## Fe$_3$O$_2$(BO$_3$) (Pbam, no. 55)
r2SCAN+U results
mean Bader charge (Fe): 1.63 e
mean Bader charge (B): 2.41 e
mean Bader charge (O): -1.46 e

## C$_{11}$H$_{15}$LaO$_{10}$ (P$\bar{1}$, no. 2)
r2SCAN+rVV10 results
mean Bader charge (La): 2.34 e
mean Bader charge (H): 0.30 e
mean Bader charge (C): 0.54 e
mean Bader charge (O): -1.28 e

## Hf$_6$C$_5$ (C2/m, no. 12)
r2SCAN meta-GGA results
mean Bader charge (Hf): 1.81 e
mean Bader charge (C): -2.17 e

## BiClF$_2$ (Cmcm, no. 63)
r2SCAN+rVV10 results
mean Bader charge (Bi): 2.15 e
mean Bader charge (Cl): -0.61 e
mean Bader charge (F): -0.77 e

## SrGa$_2$Ge (Pnma, no. 62)
r2SCAN meta-GGA results
mean Bader charge (Sr): 1.36 e
mean Bader charge (Ga): -0.37 e
mean Bader charge (Ge): -0.63 e

## HfTi2Ni2Pd2As4 (Pm)
r2SCAN meta-GGA results
mean Bader charge (Hf): 1.74 e
mean Bader charge (Ti): 1.44 e
mean Bader charge (Ni): -0.14 e
mean Bader charge (Pd): -0.46 e
mean Bader charge (As): -0.85 e

## ScPd$_4$Sn (C2/m, no. 12)
r2SCAN meta-GGA results
mean Bader charge (Sc): 1.64 e
mean Bader charge (Pd): -0.53 e
mean Bader charge (Sn): 0.49 e

## Sr$_2$AlGe (Amm2, no. 38)
r2SCAN meta-GGA results
mean Bader charge (Sr): 1.31 e
mean Bader charge (Al): -0.38 e
mean Bader charge (Ge): -2.23 e

## C$_4$H$_6$N$_4$ (C2/c, no. 15)
r2SCAN+rVV10 results
mean Bader charge (C): 0.52 e
mean Bader charge (H): 0.34 e
mean Bader charge (N): -1.02 e

## AgS$_2$ (P2/c, no. 13)
r2SCAN meta-GGA results
mean Bader charge (Ag): 0.53 e
mean Bader charge (S): -0.26 e

## CaLa2SbN (P4/mmm)
r2SCAN+rVV10 results
mean Bader charge (Ca): 1.31 e
mean Bader charge (La): 1.30 e
mean Bader charge (Sb): -2.01 e
mean Bader charge (N): -1.90 e

## C8H12FNO4S (P-1)
r2SCAN+rVV10 results
mean Bader charge (C): 0.25 e
mean Bader charge (H): 0.17 e
mean Bader charge (O): -1.30 e
mean Bader charge (N): -1.29 e
mean Bader charge (S): 3.20 e
mean Bader charge (F): -0.72 e

## CsLi2BaBr5 (P4/mmm)
r2SCAN+rVV10 results
mean Bader charge (Cs): 0.86 e
mean Bader charge (Li): 0.91 e
mean Bader charge (Ba): 1.56 e
mean Bader charge (Br): -0.85 e

## La$_2$Rh$_4$GaSi$_3$ (P$\bar{4}$m2, no. 115)
r2SCAN meta-GGA results
mean Bader charge (La): 1.59 e
mean Bader charge (Rh): -1.07 e
mean Bader charge (Ga): 0.30 e
mean Bader charge (Si): 0.27 e

## TaMnPd$_{14}$ (P4/mmm, no. 123)
r2SCAN meta-GGA results
mean Bader charge (Ta): 1.69 e
mean Bader charge (Mn): 0.99 e
mean Bader charge (Pd): -0.19 e

## NiAu$_2$Te$_2$ (Ibam, no. 72)
r2SCAN meta-GGA results
mean Bader charge (Ni): 0.23 e
mean Bader charge (Au): -0.27 e
mean Bader charge (Te): 0.15 e

## YMo$_6$Se$_4$S$_4$ (P1, no. 1)
r2SCAN meta-GGA results
mean Bader charge (Y): 2.01 e
mean Bader charge (Mo): 0.90 e
mean Bader charge (Se): -0.86 e
mean Bader charge (S): -1.00 e

## C$_{10}$H$_8$N$_4$O$_2$ (P$\bar{1}$, no. 2)
r2SCAN+rVV10 results
mean Bader charge (C): 0.29 e
mean Bader charge (H): 0.10 e
mean Bader charge (O): -0.53 e
mean Bader charge (N): -0.66 e

## Zr5C4N (Immm)
r2SCAN meta-GGA results
mean Bader charge (Zr): 2.02 e
mean Bader charge (C): -2.06 e
mean Bader charge (N): -1.87 e

## Ca$_5$Ir (Pnma, no. 62)
r2SCAN meta-GGA results
mean Bader charge (Ca): 0.77 e
mean Bader charge (Ir): -3.83 e

## C6H14N4O8S2 (Cc)
r2SCAN+rVV10 results
mean Bader charge (C): 0.25 e
mean Bader charge (H): 0.47 e
mean Bader charge (O): -1.41 e
mean Bader charge (N): -1.22 e
mean Bader charge (S): 4.05 e

## RaSrGdBiO$_6$ (C2/c, no. 15)
r2SCAN meta-GGA results
mean Bader charge (Ra): 1.61 e
mean Bader charge (Sr): 1.65 e
mean Bader charge (Gd): 2.13 e
mean Bader charge (Bi): 2.58 e
mean Bader charge (O): -1.33 e

## HfGe$_2$ (hafnium digermanide) (Fddd, no. 70)
r2SCAN meta-GGA results
mean Bader charge (Hf): 1.42 e
mean Bader charge (Ge): -0.71 e

## Ti$_{10}$Ge$_3$As$_3$ (P$\bar{6}$2m, no. 189)
r2SCAN meta-GGA results
mean Bader charge (Ti): 1.11 e
mean Bader charge (Ge): -1.85 e
mean Bader charge (As): -1.83 e

## Pd$_5$SbSe$_2$ (I4/mmm, no. 139)
r2SCAN+rVV10 results
mean Bader charge (Pd): -0.07 e
mean Bader charge (Sb): 0.69 e
mean Bader charge (Se): -0.16 e

## Tl$_2$AgU$_2$S$_6$ (C2/m, no. 12)
r2SCAN+rVV10 results
mean Bader charge (Tl): 0.64 e
mean Bader charge (Ag): 0.50 e
mean Bader charge (U): 2.14 e
mean Bader charge (S): -1.01 e

## SbSe (Imm2, no. 44)
r2SCAN+rVV10 results
mean Bader charge (Sb): 0.63 e
mean Bader charge (Se): -0.63 e

## Ca5Al2As6 (Pbam)
r2SCAN meta-GGA results
mean Bader charge (Ca): 1.43 e
mean Bader charge (Al): 1.92 e
mean Bader charge (As): -1.83 e

## Sr$_2$Sn$_3$Ge (Pmm2, no. 25)
r2SCAN meta-GGA results
mean Bader charge (Sr): 1.39 e
mean Bader charge (Sn): -0.64 e
mean Bader charge (Ge): -0.88 e

## FrBeF3 (Pnma)
r2SCAN meta-GGA results
mean Bader charge (Fr): 0.95 e
mean Bader charge (Be): 1.78 e
mean Bader charge (F): -0.91 e

## Cs$_2$PuO$_2$Br$_4$ (P2$_1$/c, no. 14)
r2SCAN+U results
mean Bader charge (Cs): 0.88 e
mean Bader charge (Pu): 2.50 e
mean Bader charge (O): -0.80 e
mean Bader charge (Br): -0.66 e

## LaGa2Br5 (C2/c)
r2SCAN+rVV10 results
mean Bader charge (La): 2.01 e
mean Bader charge (Ga): 0.66 e
mean Bader charge (Br): -0.67 e